DFT results

[Boltzmann transport at a constant relaxation time (r²SCAN's bands fitted to HSE06's, with spin-orbit coupling)] chalcopyrite CuBS2, temperature: 300, bands: hse06, doping: 19: thermoelectric power from the band structure alone for 10¹⁹ holes/cm³ at room temperature = 318 μV/K, conductivity effective mass m*c for 10¹⁹ cm⁻³ p-type doping at room temperature = 0.91 m0, Nv*K* (p-type, 10¹⁹ cm⁻³, 300 K) = 1.5, p-type PF_max (300 K, τ = 10 fs) = 31.4 μW/(cm K²), peak thermoelectric power factor (PF) for holes along the most favourable axis at room temperature with a constant relaxation time of 10 fs = 35.9 μW/(cm K²), peak σS² along the most favourable axis relative to σS² along the least favourable axis at equal p-type doping (300 K) = 1.6
[Boltzmann transport at a constant relaxation time (r²SCAN's bands fitted to HSE06's, with spin-orbit coupling)] ordered ZnGeAs0.5P1.5 (C2), temperature: 300, bands: hse06, doping: 19: thermoelectric power from the band structure alone for 10¹⁹ holes/cm³ at room temperature = 264 μV/K, conductivity effective mass m*c for 10¹⁹ cm⁻³ p-type doping at room temperature = 0.41 m0, Nv*K* (p-type, 10¹⁹ cm⁻³, 300 K) = 2.5, p-type PF_max (300 K, τ = 10 fs) = 10.0 μW/(cm K²), peak thermoelectric power factor (PF) for holes along the most favourable axis at room temperature with a constant relaxation time of 10 fs = 11.1 μW/(cm K²), peak σS² along the most favourable axis relative to σS² along the least favourable axis at equal p-type doping (300 K) = 1.2